gas-phase DEA reaction InF(OH)$_2$ + e⁻ → In(OH)$_2$⁻ + F by r2SCAN-D4//ωB97X-D3(BJ) (remark: not checked against measurements) → thermochemical threshold energy at 0 K 2.22 eV
monoclinic Pd$_5$B$_2$ (#15), r2SCAN structure, axes b < c < a by PBEsol + Boltzmann transport with a constant mean free path (remark: the same calculation in r2SCAN missed its lab check) → apparent carrier density from the size of the mean Hall coefficient at 295 K 9.28 ×10²² cm⁻³, Hall mobility at 295 K per nm of mean free path 0.443 cm²/(V s)
a-Ga$_2$O$_3$, one H2 molecule, at one cell's bottleneck, in a ring of 5 Ga and 5 O atoms, centred 1.58 Å from the nearest atom of the undisturbed glass, closest contact H to O 1.95 Å by rev-vdW-DF2 on r2SCAN+rVV10 geometries (remark: not checked against measurements; a learned potential made the glass; bonds of the glass change; for the intact gas, which may also react with the glass) → barrier to permeation (highest point of the easiest path through the glass, relative to the free gas) 2.01 eV, barrier to diffusion (highest point of the easiest path through the glass, relative to the lowest site) 2.08 eV
cubic copper (Cu) (#225), silicon replacing copper at the 60-degree (1/2)⟨110⟩ dislocation, Burgers vector 1/2⟨110⟩, line along ⟨110⟩, glide plane (111), one defect per 7.6 Å of line by RPBE on PBEsol geometries (remark: the same calculation in r2SCAN missed its lab check) → binding energy to the dislocation (positive if they attract) 0.13 eV
gas-phase dissociation SiH3(OMe)⁺ → SiH2(OMe) + H⁺ by ωB97M-V//ωB97X-D3(BJ) (remark: not checked against measurements) → dissociation energy at 0 K 7.30 eV
F in the symmetric tilt Σ3(112)/[1$\bar{1}$0] GB of fcc Ir, one solute atom per 0.72 nm² by r2SCAN (remark: not checked against measurements) → free-surface segregation energy from a substitutional site in bulk Ir (negative if bound) (solute at its most stable site on either fracture surface) -5.02 eV
elemental silicon (Si), interstitial F atom adjacent to an interstitial C atom, in its lowest form at each charge by HSE06 → transition level above the valence band top at a hydrostatic volume change of -1.5% (0/-1) 0.700 eV, transition level above the valence band top at a hydrostatic volume change of +1.5% (0/-1) 0.734 eV, transition level above the valence band top at -2% biaxial strain in the (001) plane in the most favourable orientation (0/-1) 0.538 eV, transition level above the valence band top at +2% biaxial strain in the (001) plane in the most favourable orientation (0/-1) 0.545 eV, transition level above the valence band top at -1% strain under uniaxial stress along [110] in the most favourable orientation (0/-1) 0.629 eV, transition level above the valence band top at +1% strain under uniaxial stress along [110] in the most favourable orientation (0/-1) 0.677 eV
tetragonal pentamolybdenum trisilicide (Mo$_5$Si$_3$) (#140), Si self-interstitial, Si-Si dumbbell on Si's site, oriented about ⟨001⟩ by RPBE + dilute-defect thermodynamics with r2SCAN vibrations (remark: not checked against measurements) → log10 of the equilibrium concentration per lattice site at 400 °C (stoichiometric crystal) -31.1, log10 of the equilibrium concentration per lattice site at 400 °C (0.2 at.% excess Mo) -34.4, log10 of the equilibrium concentration per lattice site at 400 °C (0.2 at.% excess Si) -27.1
cubic scandium(III) oxide, Ge at the Sc position, on the 8a site with 6 O neighbours at a mean 2.12 Å by HSE06 → distance from the Ge atom to its nearest neighbour, O (charge +1) 1.94 Å, displacement of the Ge atom from the lattice site (charge +1) 0.00 Å, distance from the Ge atom to its nearest neighbour, O (charge -1) 2.25 Å, displacement of the Ge atom from the lattice site (charge -1) 0.01 Å
monoclinic zirconium oxide, interstitial N atom, charge -2, spin 1/2, about C1 symmetry, nucleus: O with 4 Zr at 2.11 to 2.27 Å, 2.67 Å from the atom with the most spin by r2SCAN on HSE06 geometries (remark: this charge is never the stable one; in a test radical the isotropic part was over 25% off the all-electron value) → isotropic ¹⁷O hyperfine coupling a -10.9 MHz, axial ¹⁷O hyperfine coupling b (A∥ = a + 2b) -2.54 MHz
CH$_3$C(O)OOH + Si(OH)(GeH$_3$)$_3$ reaction yielding CH$_3$COOH + Si(OH)(GeH$_3$)$_2$(OGeH$_3$) in water, undissociated molecules at 1 mol/L in pure water, no explicit solvent by ωB97M-V/C-PCM//B3LYP-D4 (remark: checked against only a few measurements) → Gibbs energy of reaction at 25 °C -445.1 kJ/mol
w-Al$_{0.67}$Sc$_{0.33}$N:Lu with Lu at 8.33% of cation sites, stress-free, one quasi-random Al28Sc16Lu4N48 cell by HSE06 → static permittivity perpendicular to c (at fixed strain) 9.60, static permittivity along c (at fixed strain) 13.50
a free-standing (100) film of 2 cation layers cut from cubic (Fm-3m) HfO2, bare, held to its symmetry by one-shot HSE06 on r2SCAN+rVV10 orbitals and geometries (remark: not checked against measurements; keeps its phase only while its symmetry is held) → surface energy (mean of both faces) 2.95 J/m², energy relative to the bulk monoclinic (P21/c) phase 2576.3 meV per cation
hexagonal zirconium (Zr) (#194), 1/3[$\bar{1}$2$\bar{1}$0](10$\bar{1}$0) slip, under 3% tensile strain along the plane's normal, counting the work against that constant stress by RPBE on r2SCAN geometries (remark: not checked against measurements) → unstable stacking fault energy (relaxed only along the normal) 160 mJ/m²
vacancy-compensated Ba-doped HfO$_2$ in the antipolar Pbca structure, 3.12% Ba on cation sites, 1.56% V_O on O sites, clamped to the polar phase's (001) plane at +2% biaxial strain, in its own lowest orientation, one quasi-random Hf31BaO63 cell by r2SCAN (remark: not checked against measurements) → energy relative to the polar Pca21 film -28.2 meV per formula unit
α-cristobalite SiO$_2$ (101) with silanol number α$_{OH}$ = 4.9 nm⁻² (single silanols), surface O atom (bonded to Si, and to Hf of the adsorbate; 0.4 Å below the adsorbate-free surface's top heavy atom) beside the adsorbed product of the step O-Hf(C5H5)(NMe2)2* + H2O → O-Hf(NMe2)2(OH)* + CpH (earlier: HfCp(NMe2)3 binds at O-H and loses NMe2 as HNMe2), coverage 0.61 per nm² by r2SCAN ΔSCF on r2SCAN+rVV10 geometries (remark: its lab check passed, but had no case like this; the product may have lower forms) → core-level O 1s binding energy (from the vacuum level of the adsorbate-free surface, calibrated to one measured line) 536.94 eV, core-level O 1s binding-energy shift (relative to the substrate's own line) -1.04 eV, initial-state part of the O 1s shift (relative to the substrate's own line) -0.39 eV, final-state (screening) part of the O 1s shift (relative to the substrate's own line) -0.65 eV
gaseous MnBr(CO)2, name: bromodicarbonylmanganese by ωB97M-V//ωB97X-D3(BJ) → change in the cation's energy on relaxing from the neutral's geometry -0.55 eV
interstitial S inside the layer in free-standing monolayer 2H-MoS2 by r2SCAN+rVV10 → most stable charge with Fermi level in mid gap 0.00 e
SiO$_2$ on InGaZnO$_4$ (both amorphous, model 2), O atom (bonded to 2 Si at 1.60 to 1.61 Å with an angle of 148°; 5.7 Å into the amorphous SiO2 from the interface) in a stack by HSE06 ΔSCF (remark: atoms' shifts narrowly missed their lab check; one small model of the interface; includes this model's interface dipole) → core-level O 1s binding-energy shift (relative to the mean line inside the amorphous InGaZnO4) 1.83 eV
gas-phase dissociation W(SiMe3)F5 → WF5 + SiMe3 by PBE0-D3(BJ)//ωB97X-D3(BJ) (remark: not checked against measurements) → bond dissociation energy at 0 K 1.89 eV
a-In–Ga–Zn–O with cation ratio In:Ga:Zn = 2:1:2, O atom (of a hydroxyl; neighbours Zn at 2.11 Å (which has 4 O), In at 2.28 Å (5 O), In at 2.46 Å (5 O); H at 0.985 Å; 0.99 Å from the defect) at an O vacancy holding two H (charge +2; as one H on metal and a hydroxyl; the missing O was bonded to 1 In, 1 Ga and 2 Zn; nearest metals Zn at 1.8 Å, Zn at 2.0 Å, Ga at 2.2 Å, In at 2.9 Å and Zn at 3.3 Å) by r2SCAN (remark: such values missed their lab check; a learned potential made the glass) → quadrupole coupling C_Q of ¹⁷O -4.69 MHz, field-gradient asymmetry η 0.49
perovskite SrTiO$_3$/SrHfO$_3$ (110) superlattice, 1 and 1 cation planes in turn, stress-free, space group P21 by HSE06 on r2SCAN+rVV10 geometries (remark: not checked against measurements) → calculated band gap 4.46 eV
Cu$_2$O(100) surface bearing 5.6 bridging OH groups per nm², representing the native oxide of copper, reaction HfCl4 → HfCl3* + Cl* at a full inhibitor layer of aniline (bound by aniline + OH* → C6H6N* + H2O; 4.2 per nm²), less one molecule per cell,, 1.43 nm² cell by rev-vdW-DF2//r2SCAN+rVV10 (remark: not checked against measurements) → reaction energy (from the separated reactants to the adsorbed products) -1.55 eV
polar orthorhombic (Pca21) Hf$_{0.5}$Zr$_{0.5}$O$_2$ with Ti on 6.25% of the cation sites, (111) film at +3% biaxial strain, one quasi-random Hf15Zr15Ti2O64 cell by LDA (remark: not checked against measurements; linear only in small fields) → mean static permittivity (at fixed strain) 31.9, static permittivity normal to the film (at fixed strain) 30.8, static permittivity along the long axis a (at fixed strain) 24.4, static permittivity along b (at fixed strain) 35.3, static permittivity along the polar axis c (at fixed strain) 36.1
Al(CH$_3$)$_3$* + TiBr$_4$* ⟶ Al(CH$_3$)$_3$Br* + TiBr$_3$* step at the Al-terminated γ-TiAl (110) slab by rev-vdW-DF2 (remark: this method puts whole depositions too far uphill) → reaction energy (each species adsorbed separately) 0.55 eV
gas-phase reaction Zn(iBu)Cl → ZnHCl + Me2C=CH2 by CCSD(T)//PBE0-D3(BJ) (remark: not checked against measurements) → reaction enthalpy at 298 K 106.8 kJ/mol
an isolated pair of neutral Ti and Lu atoms, lowest electronic state found, spin-unrestricted by scalar-relativistic r2SCAN → expectation value of S² (0.7 Å apart) 0.76, expectation value of S² (0.8 Å apart) 3.75, expectation value of S² (0.9 Å apart) 0.76, expectation value of S² (1 Å apart) 0.76, expectation value of S² (1.1 Å apart) 3.76, expectation value of S² (1.2 Å apart) 3.76
tetragonal (P42/nmc) HfO2 with Al on 6.25% of the cation sites and compensating vacancies on 1.56% of the O sites, clamped to the polar phase's (001) plane at -2% biaxial strain, in its own lowest orientation, one quasi-random Hf30Al2O63 cell by r2SCAN+rVV10 (remark: the tetragonal cell is distorted, and is tetragonal only on average) → mean Born effective charge of Al 3.08 e, mean Born effective charge of Hf 5.17 e, mean Born effective charge of O -2.56 e
gas-phase fragmentation of the WSF⁻ anion to F⁻ and neutral WS by ωB97M-V//ωB97X-D3(BJ) (remark: not checked against measurements; a ground state's spin is unsure) → dissociation energy at 0 K 4.76 eV
3C-carborundum, Ga at the C position by DD-RSH-CAM (remark: this method missed its lab check on levels) → emission width at 300 K (hole capture at charge -1) 0.42 eV
abstraction reaction TaCl$_5$ + H → TaCl$_4$ + HCl in the gas phase by collision theory for hard spheres 5 Å across (remark: not checked against measurements; no saddle was found, and the real rate may be far lower) → log10 of an upper bound on the rate constant in cm³ molecule⁻¹ s⁻¹ (100 °C, high-pressure limit) -8.7, log10 of an upper bound on the rate constant in cm³ molecule⁻¹ s⁻¹ (200 °C, high-pressure limit) -8.6, log10 of an upper bound on the rate constant in cm³ molecule⁻¹ s⁻¹ (300 °C, high-pressure limit) -8.6, log10 of an upper bound on the rate constant in cm³ molecule⁻¹ s⁻¹ (400 °C, high-pressure limit) -8.5
SrMg$_2$ Laves phase, r2SCAN structure by LAK + Boltzmann transport with a constant mean free path (remark: the same calculation in r2SCAN missed its lab check) → apparent carrier density from the size of the mean Hall coefficient at 295 K 0.782 ×10²² cm⁻³, Hall mobility at 295 K per nm of mean free path 3.85 cm²/(V s)